Computed values

rhombohedral BiGeTe3 (space group R-3) by PBEsol+D3(BJ) -> volume 30.9 Å³ per atom
trigonal C6NbTa2Ti3 (space group P-3m1) by PBEsol -> bulk modulus 299 GPa